NaOs$_{2}$O$_{5}$Cl$_{2}$ (space group I4/mmm, #139) by DFT-r2SCAN → largest atomic moment 0.64 μB, magnetisation 0.00 T, size of the spin polarisation at Fermi level 0.0 %, lead of parallel spins over the best other order -51 meV per magnetic atom